We ran HSEsol on Cs2TiS3 (space group Cmcm, #63) and found that its formation enthalpy is -1.6 eV per atom.
We ran PBE on MgTaNbO6 (space group P3, #143) and found that its formation enthalpy is -2.7 eV per atom.
When TlCuCdTe2 (space group I-4m2, #119) is calculated with r2SCAN+rVV10, the formation enthalpy is -0.3 eV per atom.
We ran HSE06 on BaBeSe2 (space group I-42d, #122) and found that its formation enthalpy is -1.5 eV per atom.